Simulation summary

According to optB88-vdW//rev-vdW-DF2, the reaction Ni(dmap)2* → Ni(CH3N(CH3)CH2C(CH3)O)(dmap)* + H* on Ni/Si-terminated NiSi(111) precovered with 2.6 Si per nm² (1.54 nm² cell, dmap: 1-dimethylamino-2-propoxide) (remark: the same calculation in rev-vdW-DF2 missed its lab check on clean surfaces' barriers; the barrier may be too high, as the path starts above the reactants' lowest state) has an E_a from the adsorbed reactant of 1.04 eV and an apparent activation energy relative to the gas-phase reactant of -1.00 eV. According to r2SCAN+rVV10//rev-vdW-DF2, CO loss from adsorbed Rh(hfac)(CO)₂, Rh(hfac)(CO)₂* → Rh(hfac)(CO)* + CO*, on Rh(111) at an H precoverage of 7.6 nm⁻² (1.57 nm² cell, hfac: hexafluoroacetylacetonate) (remark: the same calculation in rev-vdW-DF2 missed its lab check on clean surfaces' barriers; the barrier may be too high, as the path starts above the reactants' lowest state; the slab's lower magnetic state isn't used) has an E_a from the adsorbed reactant of 0.29 eV, an apparent activation energy relative to the gas-phase reactant of -3.61 eV and a ΔΔE_TS (covered − clean, each vs. gas phase) of 0.21 eV. According to optB88-vdW//rev-vdW-DF2, the reaction AlCl3* → AlCl2* + Cl* on Al-terminated D023-ZrAl3(110) (remark: the same calculation in rev-vdW-DF2 missed its lab check) has an E_a from the adsorbed reactant of 0.16 eV and an apparent activation energy relative to the gas-phase reactant of -2.03 eV. At the optB88-vdW//rev-vdW-DF2 level, the reaction NiCp(NO)* → Ni(Cp)* + NO* on Ni-terminated δ-Ni2Si(100) (axes b < a < c) precovered with 2.9 N(CH3)2 per nm² (surface cell area 1.05 nm²) (remark: the same calculation in rev-vdW-DF2 missed its lab check on clean surfaces' barriers; the layer rearranges into a higher form than its reference, and a lower one may exist; an adsorbate's ring lies on the surface, and has nearly left its metal; the barrier may be too high, as the path starts above the reactants' lowest state) shows an E_a from the adsorbed reactant of 0.70 eV. At the rev-vdW-DF2 level, the surface reaction Nb(CH₃)* ⟶ Nb* + CH₃* over Si-terminated NbSi₂ (101̄2) bearing 9.8 Si per nm² of precoverage (surface cell area 1.53 nm²) (remark: this method missed its lab check on clean surfaces' barriers; the surface itself rearranges) shows an E_a from the adsorbed reactant of 0.51 eV and a reverse reaction barrier with respect to separately adsorbed products of 1.38 eV. At the rev-vdW-DF2 level, the reaction Mo((CH3)3CN)2(N(CH3)2)2* → Mo(CH3C(CH2)(CH3)N)((CH3)3CN)(N(CH3)2)2* + H* on Mo(321) precovered with 7.8 H per nm² (1.67 nm² cell) (remark: this method missed its lab check on clean surfaces' barriers) shows an E_a from the adsorbed reactant of 0.57 eV, an apparent activation energy relative to the gas-phase reactant of -3.55 eV and a ΔΔE_TS (covered − clean, each vs. gas phase) of 0.53 eV. At the RPBE//rev-vdW-DF2 level, the surface reaction Co(CO)₃(NO)_ads → Co(CO)₃_ads + NO_ads at the Co/Si-terminated (110) surface of CoSi₂ (remark: a bond is so stretched that an adsorbate may be little more than its pieces; a ligand is bound by another atom than usual; the saddle has no imaginary mode on a rigid slab; it probably has a faster way to split; the top lies below the separated reactants or products) shows an E_a from the adsorbed reactant of -0.07 eV. At the r2SCAN+rVV10//rev-vdW-DF2 level, SiH₃SiH₂(ads) → SiH₃(ads) + SiH₂(ads) on Mo₃Si(110) (Si termination, Si precoverage 14.8 nm⁻²) (surface cell area 1.35 nm²) (remark: the same calculation in rev-vdW-DF2 missed its lab check on clean surfaces' barriers; the layer has a lower arrangement that the search missed) shows an E_a from the adsorbed reactant of 0.95 eV and a ΔΔE_TS (covered − clean, each vs. gas phase) of 1.95 eV. According to optB88-vdW//rev-vdW-DF2, the reaction SiH3Cl* → SiH3* + Cl* on Si-terminated NiSi2(111) precovered with 5.2 CH2CHCH2 per nm² (1.15 nm² cell) (remark: the same calculation in rev-vdW-DF2 missed its lab check on clean surfaces' barriers; the surface itself rearranges; the layer has a lower arrangement that the search missed; the layer rearranges into a higher form than its reference, and a lower one may exist; the search may have missed a lower arrangement of the layer; only an estimate, as no saddle converged) has an E_a from the adsorbed reactant of 2.31 eV and a reverse reaction barrier with respect to separately adsorbed products of 2.61 eV. At the RPBE//rev-vdW-DF2 level, bond cleavage in SiHCl₃* giving SiCl₃* + H* on Si-terminated C54-TiSi₂(111) after preadsorption of 13.2 F atoms nm⁻² (surface cell area 1.36 nm²) (remark: the surface itself rearranges; the layer rearranges into a lower form than its reference; the barrier may be too high, as the path starts above the reactants' lowest state; counts from the reactant's rearranged layer; the top may be too high, as its layer is in a higher form than the reactant's; the search may have missed a lower arrangement of the layer; may include a further rebuilding of the surface; the layer is metastable; the reactant is unbound in this method, so this means little) shows an E_a from the adsorbed reactant of 2.78 eV. At the rev-vdW-DF2 level, the bond-breaking step COOH* → CO* + OH* on η2-CuAl(001) (b < c < a) terminated in Al/Cu (remark: this method missed its lab check) shows an E_a from the adsorbed reactant of 0.64 eV. According to RPBE//rev-vdW-DF2, the reaction Al(CH3)3* → Al(CH3)2* + CH3* on Al-terminated RuAl(100) precovered with 3.1 (Cp) per nm² (surface cell area 1.61 nm²) (remark: the barrier may be far too high, as the path may not begin at the reactant's lowest pose; the reactant is unbound in this method, so this means little) has an E_a from the adsorbed reactant of 2.68 eV. According to optB88-vdW//rev-vdW-DF2, (CH₃)₃CNH₂(ads) → CH₃C(CH₂)(CH₃)NH₂(ads) + H(ads) on Ir(111) at a CO precoverage of 7.8 nm⁻² (surface cell area 1.03 nm²) (remark: the same calculation in rev-vdW-DF2 missed its lab check on clean surfaces' barriers; the layer rearranges into a higher form than its reference, and a lower one may exist) has an E_a from the adsorbed reactant of 1.31 eV, an apparent activation energy relative to the gas-phase reactant of 0.37 eV and a ΔΔE_TS (covered − clean, each vs. gas phase) of 1.24 eV. At the RPBE//rev-vdW-DF2 level, the reaction Sc(Me-amd)Cp2* → Sc(cyclo[CCHCHCHCH])(Me-amd)(Cp)* + H* on Al/Sc-terminated Al3Sc(111) precovered with 6.9 H per nm² (2.03 nm² cell, Me-amd: N,N'-dimethylacetamidinate) (remark: the surface itself rearranges; the search may have missed a lower arrangement of the layer; the reactant is unbound in this method, so this means little) shows an E_a from the adsorbed reactant of 1.52 eV. According to rev-vdW-DF2, dissociation of adsorbed H₂ into 2 adsorbed H on Ru(0001) precovered with 1.9 hexafluoroacetylacetonate per nm² (1.59 nm² cell, hfac: hexafluoroacetylacetonate) (remark: this method missed its lab check on clean surfaces' barriers) has an E_a from the adsorbed reactant of 0.09 eV, a reverse reaction barrier with respect to separately adsorbed products of 0.91 eV and an apparent activation energy relative to the gas-phase reactant of -0.49 eV. According to rev-vdW-DF2, Rh(CH₂CHCH₂)(CO)₂* → Rh(CO)₂* + CH₂CHCH₂* on MnP-type RhSi(011) (axes b < a < c), Si termination, 12.6 Si per nm² precoverage (surface cell area 1.58 nm²) (remark: this method missed its lab check on clean surfaces' barriers; an adsorbed state may be short-lived; the search may have missed a lower arrangement of the layer) has an E_a from the adsorbed reactant of 0.28 eV. According to optB88-vdW//rev-vdW-DF2, the reaction Al(CH3CH(CH2)CH3)3Cl* → Al(CH3CH(CH2)CH3)2Cl* + CH3CH(CH2)CH3* on Al/Cu-terminated θ-CuAl2(101) (remark: the same calculation in rev-vdW-DF2 missed its lab check) has an E_a from the adsorbed reactant of 0.29 eV. At the RPBE//rev-vdW-DF2 level, SiHCl₃(ads) → SiHCl₂(ads) + Cl(ads) on Si-terminated tetragonal MoSi₂(112), N(CH₃)₂-precovered at 4.0 nm⁻² (surface cell area 1.24 nm²) (remark: the barrier may be too low, as DFT didn't follow the whole path; the reactant is unbound in this method, so this means little) shows an E_a from the adsorbed reactant of 1.37 eV. According to RPBE//rev-vdW-DF2, breakdown of B2 already adsorbed on mixed cobalt/silicon-terminated CoSi(100) into 2 adsorbed boron atoms (remark: the surface itself rearranges; the saddle has no imaginary mode on a rigid slab; the top lies below the separated reactants or products) has an E_a from the adsorbed reactant of 1.66 eV. According to RPBE//rev-vdW-DF2, cyclo[CH₂CH₂CHCHCH₂CHCHCH]* + * → cyclo[CCHCH₂CH₂CHCHCH₂CH]* + H* over Pt(111) has an E_a from the adsorbed reactant of 0.76 eV. According to r2SCAN+rVV10//rev-vdW-DF2, the reaction HfH(NH2)CpCl2* → HfHCpCl2* + NH2* on Hf/N-terminated HfN(100) (remark: the same calculation in rev-vdW-DF2 missed its lab check) has an E_a from the adsorbed reactant of 0.79 eV. At the rev-vdW-DF2 level, the reaction SiClOCH3* → CH3O* + SiCl* on Si-terminated HfSi(210) (axes b < c < a) (remark: this method missed its lab check) shows an E_a from the adsorbed reactant of 0.56 eV. At the RPBE//rev-vdW-DF2 level, the reaction CH3CHCH2* → CH3CHCH* + H* on Al-terminated NiAl(100) shows an E_a from the adsorbed reactant of 1.29 eV and an apparent activation energy relative to the gas-phase reactant of 0.30 eV. At the r2SCAN+rVV10//rev-vdW-DF2 level, the reaction Ti(CH3)(Cp)* → Ti(CH3)* + (Cp)* on Si/Ti-terminated Ti5Si3(0001) (remark: the same calculation in rev-vdW-DF2 missed its lab check; run without spin, with rev-vdW-DF2's change with spin added; the program warned about an electronic state; the saddle has no imaginary mode on a rigid slab) shows an E_a from the adsorbed reactant of 0.83 eV. At the rev-vdW-DF2 level, CH₃N(C)CHCH(O)N(CH₂)CH₃* → CH₃N(C)CHCH(O)N(CH)CH₃* + H* on Co(0001) (remark: this method missed its lab check) shows an E_a from the adsorbed reactant of 0.71 eV. At the rev-vdW-DF2 level, the reaction Ir(CH3C(O)CHC(CH2)O)(acac)* → Ir(acac)* + CH3C(O)CHC(CH2)O* on Al/Ir-terminated IrAl(110) (acac: acetylacetonate) (remark: this method missed its lab check) shows an E_a from the adsorbed reactant of 0.67 eV. According to optB88-vdW//rev-vdW-DF2, the reaction SiH3N(CH3)2* → N(CH3)2* + SiH3* on Ru/Si-terminated CsCl-type RuSi(110) precovered with 12.3 O per nm² (surface cell area 0.97 nm²) (remark: the same calculation in rev-vdW-DF2 missed its lab check on clean surfaces' barriers; the surface itself rearranges; the layer rearranges into a lower form than its reference; an adsorbed state may be short-lived; it may split as it lands; counts from the reactant's rearranged layer; the top may be too high, as its layer is in a higher form than the reactant's; the search may have missed a lower arrangement of the layer; may include a further rebuilding of the surface) has an E_a from the adsorbed reactant of 1.88 eV. According to rev-vdW-DF2, SiH₃Cl* → SiH₃* + Cl* on the Si-terminated TaSi₂(101̄2) surface with 3.9 N(CH₃)₂/nm² preadsorbed (surface cell area 1.53 nm²) (remark: this method missed its lab check on clean surfaces' barriers; a pose with a barely broken bond is lower; an adsorbed state may be short-lived; the layer rearranges into a higher form than its reference, and a lower one may exist) has an E_a from the adsorbed reactant of 0.96 eV.